| Compound | Symmetry | Case | Theory | on-site force constant of P along the softest direction [eV/Å²] | on-site IFC of P (intermediate axis) [eV/Å²] | P self-force constant along the stiffest principal axis [eV/Å²] |
|---|---|---|---|---|---|---|
| MgO | Fm-3m | P<sub>i</sub> defect, charge -1 | DFT-PBEsol | 20.2 | 20.2 | 38.5 |